Computed values

According to transition-state theory on rev-vdW-DF2//r2SCAN+rVV10, the reaction Ru(tmm)(CO)3 → Ru(tmm)(CO)2* + CO* (Ru(tmm)(CO)3 = tricarbonyl(trimethylenemethane)ruthenium) at a full inhibitor layer of dichlorodimethylsilane (bound by SiMe2Cl2 → SiC2H6Cl* + Cl*; 1.7 per nm²) on clean (100) surface of TiN (1.78 nm² supercell, gas pressure 10 Pa) (remark: not checked against measurements; a higher saddle may lie on the way; its electronic state is in doubt; no saddle was found; the products lie above the transition state; with estimated vibrations) has a log10 of the forward rate per site in s⁻¹ at 250 °C, ignoring the reverse reaction of -0.8.

According to transition-state theory on rev-vdW-DF2//r2SCAN+rVV10, the reaction [C6H13S]* + MoCl5 → Cl* + [C6H13S]MoCl4* at a full inhibitor layer of hexanethiol (bound by HexSH → C6H13S* + ½ H2; 5.9 per nm²) on bare Mo(110) (1.54 nm² cell, gas at 10 Pa) (remark: not checked against measurements; each molecule is taken to wait as the bound ion; from a constrained structure, not a true saddle; the adsorbed precursor is ionized, so this holds only at about one per cell; the product can fall back, so it assumes a further step that takes 1 s; the top may be a constrained point on the way into the layer; with estimated vibrations) has a log10(net TOF / s⁻¹) at 250 °C, without competing reactions of -17.7, a log10(net TOF / s⁻¹) at 400 °C, without competing reactions of -13.9 and a log10(net TOF / s⁻¹) at 550 °C, without competing reactions of -11.5.

According to rev-vdW-DF2//r2SCAN+rVV10, the reaction O-H* + MoO2Cl2 → O-MoO2Cl* + HCl at a full inhibitor layer of pinacolborane (bound by HBpin + H* → BC6H12O2* + H2; 2.7 per nm²), less one molecule per cell, on amorphous Al2O3 with 7.2 OH per nm² (1.11 nm² cell) (remark: not checked against measurements; one patch of a glass that a learned potential made; the slab has a lower form) has an energy of the transition state with respect to the separated reactants of -0.34 eV and an Ea from the adsorbed state of 0.82 eV.

According to optB88-vdW//r2SCAN+rVV10, HfCl4 adsorbed on a full inhibitor layer of butanethiol (bound by BuSH → C4H9S* + ½ H2; 5.7 per nm²) on Ir (111), bare (A = 1.59 nm² per cell) (remark: not checked against measurements) has an E_ads of the molecule (negative = bound) of -0.39 eV.

According to transition-state theory on optB88-vdW//r2SCAN+rVV10, the reaction O-H* + Hf(NMe2)4 → O-Hf(NMe2)3* + HNMe2 (Hf(NMe2)4 = tetrakis(dimethylamido)hafnium) at a full inhibitor layer of 1-hexyne (bound by BuCCH + OH* → C6H9* + H2O; 5.0 per nm²) on amorphous HfO2 with 6.7 OH per 100 Å² of surface (1.19 nm² supercell, gas pressure 10 Pa) (remark: not checked against measurements; from a constrained structure, not a true saddle; one patch of a glass that a learned potential made; the final products' energy is unknown; with estimated vibrations) has a log10(net TOF / s⁻¹) at 150 °C, without competing reactions of -61.6, a log10(net TOF / s⁻¹) at 250 °C, without competing reactions of -50.9 and a log10(net TOF / s⁻¹) at 350 °C, without competing reactions of -43.6.

According to r2SCAN+rVV10, the reaction Ru(acac)2(CO)2 → Ru(acac)(CO)2* + acac* (Ru(acac)2(CO)2 = bis(acetylacetonato)dicarbonylruthenium) on hydroxylated m-ZrO2(-111) surface (4.5 bridging OH/nm²) (A = 1.33 nm² per cell) (remark: not checked against measurements) has a reaction energy from the separated reactants to the adsorbed products, with the surface annealed of -2.21 eV.

At the r2SCAN+rVV10 level, the reaction RuO4 → RuO4* (between the inhibitors) at a full inhibitor layer of 1-hexyne (bound by BuCCH → C6H9* + ½ H2; 6.3 per nm²), less one molecule per cell, on bare Ru(0001) (1.57 nm² cell) (remark: not checked against measurements; the adsorbed precursor is ionized, so this holds only at about one per cell; the top may be a constrained point on the way into the layer) shows an Ea from the adsorbed state of 0.18 eV.

According to r2SCAN+rVV10, the reaction Ru(tmm)(CO)3 → C7H5O3Ru* + H* (by C-H scission; Ru(tmm)(CO)3 = tricarbonyl(trimethylenemethane)ruthenium) on Co(0001) precovered with one monolayer of H in threefold fcc hollows (A = 0.84 nm² per cell) has a Bader charge on the reacting C atom in the transition state of -0.29 e and a Bader charge on the reacting H atom in the transition state of -0.01 e.

At the transition-state theory on HSE06-D3(BJ)//r2SCAN+rVV10 level, the reaction O-[C3H9Si]* + Ni(dmap)2 → O-Ni(dmap)* + [C3H9Si]dmap (Ni(dmap)2 = bis(1-dimethylamino-2-propoxo)nickel) at a full inhibitor layer of (dimethylamino)trimethylsilane (bound by SiMe3(NMe2) + H* → SiC3H9* + C2H7N; 2.8 per nm²), less one molecule per cell, on amorphous SiO2 with 4.1 OH per 100 Å² of surface (1.45 nm² supercell, gas pressure 10 Pa) (remark: not checked against measurements; one patch of a glass that a learned potential made; the slab has a lower form; with estimated vibrations) shows a log10 of the surface reaction rate constant relative to the adsorbed state, k in s⁻¹, T = 250 °C of -18.5.

At the HSE06-D3(BJ)//r2SCAN+rVV10 level, the reaction MoO2Br* + H2 → MoHO2* + HBr on AlN(0001), with NH2 on three in four of the top Al atoms and NH3 on the rest, carrying the product of N-H* + MoO2Br2 → N-MoO2Br* + HBr (1.00 nm² cell) (remark: not checked against measurements; an unconfirmed saddle; the polar slab has an unscreened field; the precursor's own reaction is doubtful) shows an Ea from the adsorbed state of 1.41 eV and an energy of the transition state with respect to the separated reactants of 1.31 eV.

According to optB88-vdW//r2SCAN+rVV10, tetrakis(dimethylamido)hafnium adsorbed on a full inhibitor layer of (dimethylamino)trimethylsilane (bound by SiMe3(NMe2) + H* → SiC3H9* + C2H7N; 2.8 per nm²), less one molecule per cell, on wurtzite ZnO(0001) surface hydroxylated with 5.6 OH/nm² at bridging sites (A = 1.44 nm² per cell) (remark: not checked against measurements; includes a rearrangement of the surface; the polar slab has an unscreened field) has an E_ads of the molecule (negative = bound) of -1.77 eV.

According to transition-state theory on optB88-vdW//r2SCAN+rVV10, bis(ethylcyclopentadienyl)ruthenium adsorbed on a full inhibitor layer of (dimethylamino)trimethylsilane (bound by SiMe3(NMe2) → SiC5H14N* + ½ H2; 2.0 per nm²) on Rh (111), bare (A = 0.99 nm² per cell) (remark: not checked against measurements; crowded by its periodic images; its electronic state is in doubt; r2SCAN+rVV10's magnetism here may be an artefact; with estimated vibrations) has an Arrhenius activation energy of molecular desorption at 250 °C of 1.20 eV, a log10 of the rate coefficient for molecular desorption in s⁻¹ at 150 °C of 3.9, a log10 of the rate coefficient for molecular desorption in s⁻¹ at 250 °C of 6.7 and a log10 of the rate coefficient for molecular desorption in s⁻¹ at 350 °C of 8.5.

At the r2SCAN+rVV10 level, the reaction O-H* + Ru(tmm)(CO)3 → O-Ru(CO)3(tmm·H)* (Ru(tmm)(CO)3 = tricarbonyl(trimethylenemethane)ruthenium) at a full inhibitor layer of aniline (bound by aniline + OH* → C6H6N* + H2O; 3.6 per nm²) on wurtzite CoO(0001) with 5.7 bridging OH per nm² (a model of cobalt's native oxide) (1.40 nm² cell) (remark: not checked against measurements; from a constrained structure, not a true saddle; the true top may be higher) shows an energy of the transition state with respect to the separated reactants of 2.20 eV, an Ea from the adsorbed state of 2.89 eV and a change in transition-state energy due to the inhibitor (inhibited − uninhibited, most favorable site on each) of 2.00 eV.

At the transition-state theory on rev-vdW-DF2//r2SCAN+rVV10 level, the reaction O-H* + HfCl4 → O-HfCl3* + HCl at a full inhibitor layer of ethanol (bound by EtOH + OH* → C2H5O* + H2O; 5.6 per nm²), less one molecule per cell, on Cu2O(100) model of the Cu native oxide, with 5.6 bridging OH sites per nm² (1.43 nm² supercell, gas pressure 10 Pa) (remark: not checked against measurements; with estimated vibrations) shows an Arrhenius activation energy for reaction from the adsorbed state (250 °C) of 0.80 eV, a log10(k_−1/s⁻¹) for the reverse step at 250 °C of 9.2 and a log10 of the reaction probability per surface collision at 250 °C of -5.8.

According to ωB97M-V//r2SCAN+rVV10, tricarbonyl(trimethylenemethane)ruthenium adsorbed on a full inhibitor layer of butylphosphonic acid (bound by BuPO3H2 + OH* → PC4H10O3* + H2O; 4.7 per nm²), less one molecule per cell, on amorphous Ta2O5 with 4.7 OH per 100 Å² of surface (A = 1.27 nm² per cell) (remark: not checked against measurements; one patch of a glass that a learned potential made; the reference layer relaxed to a lower form; the slab has a lower form) has an E_ads of the molecule (negative = bound) of -0.74 eV.

At the HSE06-D3(BJ)//r2SCAN+rVV10 level, bis(1-dimethylamino-2-propoxo)copper adsorbed on amorphous Si3N4 with 4.3 NH2 and 4.3 NH per nm² (2.33 nm² cell) (remark: not checked against measurements; one patch of a glass that a learned potential made; the slab has a lower form) shows an E_ads of the molecule (negative = bound) of -1.47 eV.